Calculated properties

We ran DFT-PBEsol on neutral V_Hf in HfFe2Ge [Fm-3m, #225] (32-atom supercell, referenced to the pure elements) (remark: doubtful) and found that its formation energy is 4.09 eV.
We ran DFT-PBEsol on La2Cu4P3 [I-4m2, #119] and found that its average volume per atom is 17.2 Å^3/atom.
We ran LAK on RuRhPt2Co2Al6 [I4mm, #107] (remark: doubtful: it includes the strain energy of another functional's geometry) and found that its formation energy per atom is -0.81 eV/atom.
When Cs2HfBrCl4I [I4mm, #107] is calculated with PET-OMat-S+D3(BJ) (machine-learned potential), the Voigt–Reuss–Hill shear modulus is 5.90 GPa, the E_VRH is 15.19 GPa, the C11 is 20.71 GPa, the C12 is 6.65 GPa, the C13 is 9.70 GPa and the C33 is 14.46 GPa.
We ran DFT-r2SCAN on Sc6Al2CO [Fm-3m, #225] and found that its unit-cell parameter a is 8.868 angstrom.
When Se_As (site 7 of 7) in InGa5AlAs7 [Cm, #8] (site fraction 1/21) is calculated with DFT-PBEsol (remark: doubtful), the ΔE_sub is 0.35 eV.
When BaCaFeN2 [C2/m, #12] is calculated with HISS (remark: not the ground state), the maximum local spin moment is 2.577 μ_B.
When F_O (4-fold site) in Ag2In2GeO6 [C2/m, #12] (site fraction 1/18) is calculated with DFT-PBEsol, the theoretical largest eigenvalue gap in the neighborhood of the Fermi level is 0.306 eV and the theoretical energy gap between occupied and unoccupied states is 0.000 eV.
When a neutral Ta vacancy in TaFePt2 [P4/mmm] (32-atom cell, from the pure elements) is calculated with DFT-r2SCAN, the formation energy is 1.03 eV.
We ran DFT-HSE06 on a neutral O interstitial in Y2BiTe [R-3m] (28-atom cell, from the pure elements) (remark: doubtful: it includes the strain energy of another functional's geometry) and found that its formation energy is -4.16 eV.
When Mo_W in WIrO6 [Fm-3m, #225] (site fraction 1/4) is calculated with DFT-HSE06 (remark: doubtful: the cells may be in different spin or electronic states, so their differences needn't come from the stated change), the density of states within about 0.4 eV of the Fermi energy is 0.260 states/eV per atom.
We ran DFT-r2SCAN on PbSn2S2Se (0 0 1) [Cmc2_1, #36] (film thickness 8.8 Å) (remark: doubtful: it includes the strain energy of another functional's geometry) and found that its surface formation energy is 0.14 J m-2.